| Compound | Symmetry | Case | Functional | Average outward displacement of the defect's nearest neighbors [Å] | Maximum host-atom displacement Δr_max [Å] |
|---|---|---|---|---|---|
| AlGa2N2As | Pm | neutral N vacancy (site 4 of 4), supercell of 24 atoms | r²SCAN | 0.029 | 0.458 |